Calculated properties

formula & system & method & remark & result \\
\hline
amorphous In-Ga-Zn oxide (In:Ga:Zn = 4:1:1) & In atom (bonded to 5 O; 3.24 Å from the defect) at interstitial H (charge -1; as H on metal; nearest metals Zn at 1.7 Å, In at 1.9 Å, In at 3.1 Å, Zn at 3.2 Å and In at 3.2 Å) & DFT (r2SCAN) & not checked against measurements; a learned potential made the glass; usually not the lowest form at this charge; without the cell's charged background, about 0.2 eV higher per unit of positive charge; with the core hole its sign may differ & initial-state In 1s binding-energy shift (relative to its element's mean in the defect-free film) 0.09 eV; initial-state In 1s binding-energy shift (relative to the same atom without the defect) 0.06 eV \\
amorphous In-Ga-Zn-O (In:Ga:Zn = 10:1:1) & In atom (bonded to 5 O; 3.65 Å from the defect) at interstitial H (charge -1; as H on metal; nearest metals In at 1.8 Å, Zn at 2.2 Å, In at 2.8 Å, In at 3.2 Å and In at 3.2 Å) & DFT (r2SCAN) & not checked against measurements; a learned potential made the glass; usually not the lowest form at this charge; includes a lasting rearrangement of the glass; without the cell's charged background, about 0.2 eV higher per unit of positive charge; with the core hole its sign may differ & initial-state In 1s binding-energy shift (relative to its element's mean in the defect-free film) 0.39 eV; initial-state In 1s binding-energy shift (relative to the same atom without the defect) -0.15 eV \\
amorphous In-Ga-Zn-O (In:Ga:Zn = 5:1:6) & In atom (bonded to 4 O and 1 H; to 5 O without the defect; 2.26 Å from the defect) at an O vacancy holding one H (charge +1; as H on metal; the missing O was bonded to 3 In and 1 Ga; nearest metals Ga at 1.7 Å, In at 2.4 Å, In at 2.4 Å, In at 2.8 Å and Zn at 3.5 Å) & DFT (r2SCAN) & not checked against measurements; a learned potential made the glass; without the cell's charged background, about 0.2 eV higher per unit of positive charge; with the core hole its sign may differ & initial-state In 1s binding-energy shift (relative to its element's mean in the defect-free film) 0.05 eV; initial-state In 1s binding-energy shift (relative to the same atom without the defect) 0.41 eV \\
a-In-Ga-O (cation ratio In:Ga = 2:1) & In atom (bonded to 6 O; 3.59 Å from the defect) at an O vacancy (charge 0; the missing O was bonded to 2 In and 1 Ga; nearest metals Ga at 1.6 Å, In at 1.9 Å, In at 2.6 Å, Ga at 3.1 Å and In at 3.6 Å) & DFT (r2SCAN) & not checked against measurements; a learned potential made the glass; with the core hole its sign may differ & initial-state In 1s binding-energy shift (relative to its element's mean in the defect-free film) -0.02 eV; initial-state In 1s binding-energy shift (relative to the same atom without the defect) -0.09 eV \\
a-In-Zn-O (cation ratio In:Zn = 5:1) & In atom (bonded to 6 O; 3.31 Å from the defect) at an O vacancy holding two H (charge 0; as two H on metals; the missing O was bonded to 3 In; nearest metals In at 2.0 Å, In at 2.1 Å, In at 2.2 Å, In at 3.3 Å and Zn at 3.3 Å) & DFT (r2SCAN) & not checked against measurements; a learned potential made the glass; with the core hole its sign may differ & initial-state In 1s binding-energy shift (relative to its element's mean in the defect-free film) 0.00 eV; initial-state In 1s binding-energy shift (relative to the same atom without the defect) 0.04 eV \\
amorphous In-Ga-Zn-O (In:Ga:Zn = 2:3:1) & In atom (bonded to 5 O and 1 H; to 6 O without the defect; 2.31 Å from the defect) at an O vacancy holding one H (charge +1; as H on metal; the missing O was bonded to 2 In and 2 Ga; nearest metals Ga at 1.9 Å, In at 2.3 Å, Ga at 2.5 Å, In at 2.8 Å and Ga at 3.6 Å) & DFT (r2SCAN) & not checked against measurements; a learned potential made the glass; without the cell's charged background, about 0.2 eV higher per unit of positive charge; with the core hole its sign may differ & initial-state In 1s binding-energy shift (relative to its element's mean in the defect-free film) 0.45 eV; initial-state In 1s binding-energy shift (relative to the same atom without the defect) 0.55 eV \\
a-In-Zn-O (cation ratio In:Zn = 1:1) & In atom (bonded to 6 O; 2.30 Å from the defect) at an O vacancy with one H 4.2 Å away (charge +1; as H on metal; the missing O was bonded to 3 In and 1 Zn; the metals nearest to the vacant site are In at 2.0 Å, In at 2.3 Å, In at 2.5 Å, Zn at 2.6 Å and Zn at 2.6 Å) & DFT (r2SCAN) & not checked against measurements; a learned potential made the glass; without the cell's charged background, about 0.2 eV higher per unit of positive charge; with the core hole its sign may differ & initial-state In 1s binding-energy shift (relative to its element's mean in the defect-free film) -0.13 eV; initial-state In 1s binding-energy shift (relative to the same atom without the defect) -0.27 eV \\
amorphous In-Ga-Zn-O (In:Ga:Zn = 3:2:1) & In atom (with a share of the trapped electrons; neighbours O at 2.14, 2.26, 2.27 and 2.34 Å; nearest metal In at 3.00 Å; 4.72 Å from the defect) at interstitial H (charge -1; as a hydroxyl; nearest metals In at 2.4 Å, Zn at 2.4 Å, In at 2.5 Å, Ga at 2.6 Å and In at 3.1 Å) & DFT (r2SCAN) & not checked against measurements; a learned potential made the glass; metals trap two of the electrons, and in HSE06 such forms are almost never as stable as charge +1; without the cell's charged background, about 0.2 eV higher per unit of positive charge; with the core hole its sign may differ & initial-state In 1s binding-energy shift (relative to its element's mean in the defect-free film) 0.26 eV; initial-state In 1s binding-energy shift (relative to the same atom without the defect) 0.14 eV \\
amorphous In-Ga-Zn-O (In:Ga:Zn = 1:1:2) & In atom (bonded to 6 O; 3.90 Å from the defect) at an O vacancy holding one H (charge -1; as H on metal; the missing O was bonded to 1 Ga and 2 Zn; nearest metals Zn at 1.6 Å, Ga at 1.7 Å, Zn at 2.1 Å, Zn at 3.2 Å and Ga at 3.3 Å) & DFT (r2SCAN) & not checked against measurements; a learned potential made the glass; it may ionize in a larger cell; metals trap two of the electrons, and in HSE06 such forms are almost never as stable as charge +1; without the cell's charged background, about 0.2 eV higher per unit of positive charge; with the core hole its sign may differ & initial-state In 1s binding-energy shift (relative to its element's mean in the defect-free film) -0.17 eV; initial-state In 1s binding-energy shift (relative to the same atom without the defect) 0.02 eV \\
a-In-Zn-O (cation ratio In:Zn = 2:1) & In atom (bonded to 5 O; 3.65 Å from the defect) at an O vacancy with one H 3.8 Å away (charge -1; as H on metal; the missing O was bonded to 3 In and 1 Zn; the metals nearest to the vacant site are Zn at 1.8 Å, In at 1.8 Å, In at 2.2 Å, Zn at 2.9 Å and In at 3.2 Å) & DFT (r2SCAN) & not checked against measurements; a learned potential made the glass; it may ionize in a larger cell; metals trap two of the electrons, and in HSE06 such forms are almost never as stable as charge +1; without the cell's charged background, about 0.2 eV higher per unit of positive charge; with the core hole its sign may differ & initial-state In 1s binding-energy shift (relative to its element's mean in the defect-free film) -0.07 eV; initial-state In 1s binding-energy shift (relative to the same atom without the defect) 0.04 eV \\
amorphous In-Ga-Zn-O (In:Ga:Zn = 3:1:1) & In atom (with a share of the trapped electrons; neighbours O at 2.09, 2.12 and 2.22 Å; nearest metal Ga at 2.74 Å; 1.74 Å from the defect) at an O vacancy with one H 3.6 Å away (charge -1; as H on metal; the missing O was bonded to 3 In; the metals nearest to the vacant site are Ga at 1.7 Å, In at 1.7 Å, In at 2.3 Å, In at 3.1 Å and In at 3.1 Å) & DFT (r2SCAN) & not checked against measurements; a learned potential made the glass; it may ionize in a larger cell; metals trap two of the electrons, and in HSE06 such forms are almost never as stable as charge +1; without the cell's charged background, about 0.2 eV higher per unit of positive charge; with the core hole its sign may differ & initial-state In 1s binding-energy shift (relative to its element's mean in the defect-free film) 0.18 eV; initial-state In 1s binding-energy shift (relative to the same atom without the defect) 0.15 eV \\
amorphous In-Ga-Zn-O (In:Ga:Zn = 1:2:1) & In atom (bonded to 5 O; to 6 O without the defect; 2.48 Å from the defect) at an O vacancy (charge +2; the missing O was bonded to 2 In, 1 Ga and 1 Zn; nearest metals In at 2.3 Å, In at 2.5 Å, Ga at 2.5 Å, Zn at 2.5 Å and In at 3.3 Å) & DFT (r2SCAN) & not checked against measurements; a learned potential made the glass; without the cell's charged background, about 0.2 eV higher per unit of positive charge; with the core hole its sign may differ & initial-state In 1s binding-energy shift (relative to its element's mean in the defect-free film) 0.34 eV; initial-state In 1s binding-energy shift (relative to the same atom without the defect) 0.62 eV \\
a-In-Zn-O (cation ratio In:Zn = 1:2) & In atom (bonded to 6 O; 2.79 Å from the defect) at interstitial H (charge -1; as a hydroxyl; nearest metals Zn at 2.5 Å, In at 2.8 Å, Zn at 2.9 Å, Zn at 3.1 Å and In at 3.1 Å) & DFT (r2SCAN) & not checked against measurements; a learned potential made the glass; it may ionize in a larger cell; metals trap two of the electrons, and in HSE06 such forms are almost never as stable as charge +1; without the cell's charged background, about 0.2 eV higher per unit of positive charge; with the core hole its sign may differ & initial-state In 1s binding-energy shift (relative to its element's mean in the defect-free film) -0.04 eV; initial-state In 1s binding-energy shift (relative to the same atom without the defect) 0.15 eV \\
a-In-Ga-O (cation ratio In:Ga = 3:1) & In atom (bonded to 6 O; 3.96 Å from the defect) at interstitial H (charge +1; as a hydroxyl; nearest metals In at 2.5 Å, In at 2.7 Å, In at 2.9 Å, In at 3.0 Å and In at 3.1 Å) & DFT (r2SCAN) & not checked against measurements; a learned potential made the glass; without the cell's charged background, about 0.2 eV higher per unit of positive charge; with the core hole its sign may differ & initial-state In 1s binding-energy shift (relative to its element's mean in the defect-free film) 0.36 eV; initial-state In 1s binding-energy shift (relative to the same atom without the defect) 0.08 eV \\
amorphous In-Ga-Zn-O (In:Ga:Zn = 5:1:3) & In atom (with a share of the trapped electrons; neighbours O at 2.16, 2.17 and 2.57 Å; H at 1.74 Å; nearest metal In at 2.76 Å; 1.53 Å from the defect) at an O vacancy with one H 2.4 Å away (charge -1; as H on metal; the missing O was bonded to 2 In, 1 Ga and 1 Zn; the metals nearest to the vacant site are In at 1.5 Å, In at 1.8 Å, Zn at 2.6 Å, Ga at 2.9 Å and Zn at 3.7 Å) & DFT (r2SCAN) & not checked against measurements; a learned potential made the glass; it may ionize in a larger cell; metals trap two of the electrons, and in HSE06 such forms are almost never as stable as charge +1; without the cell's charged background, about 0.2 eV higher per unit of positive charge; with the core hole its sign may differ & initial-state In 1s binding-energy shift (relative to its element's mean in the defect-free film) 0.04 eV; initial-state In 1s binding-energy shift (relative to the same atom without the defect) -0.34 eV \\
In$_2$O$_3$ in the amorphous state & In atom (neighbours O at 2.06, 2.12, 2.19, 2.20 and 2.20 Å; nearest metal In at 3.24 Å), defect-free, melt-quenched sample 6 & DFT (r2SCAN) & not checked against measurements; a learned potential made the glass & initial-state In 1s binding-energy shift (relative to its element's mean in the defect-free film) 0.19 eV \\